First-principles data

## T-phase (P42/nmc) HfO₂ (112) film with 8 layers of metal ions and vacuum on both sides, indexed with a = 3.6 Å, b = 3.6 Å, c = 5.2 Å, coverage of 3 HCl per 36 Å² on each surface
r2SCAN+rVV10 results
remark: not checked against measurements; it may have no barrier to the lower form; sensitive to the arrangement of H; only metastable
mean cation Bader charge QB in cation layer 1 from the higher-vacuum-level side: 2.63 e
mean cation Bader charge QB in cation layer 2 from the higher-vacuum-level side: 2.64 e
mean cation Bader charge QB in cation layer 3 from the higher-vacuum-level side: 2.70 e
mean cation Bader charge QB in cation layer 4 from the higher-vacuum-level side: 2.66 e
mean cation Bader charge QB in cation layer 5 from the higher-vacuum-level side: 2.68 e
mean cation Bader charge QB in cation layer 6 from the higher-vacuum-level side: 2.66 e

## T-phase (P42/nmc) Hf₀.₅Zr₀.₅O₂ (101) film with 2 layers of metal ions and vacuum on both sides, alternating Hf/Zr planes, 2 F substituting for each of 4 O per 45 Å² per side, indexed to a 3.6 × 3.6 × 5.2 Å cell
r2SCAN+rVV10 results
remark: not checked against measurements; the film left that phase as it relaxed, and what it became depends on the search
mean cation Bader charge QB in cation layer 1 from the higher-vacuum-level side: 2.76 e
mean cation Bader charge QB in cation layer 2 from the higher-vacuum-level side: 2.76 e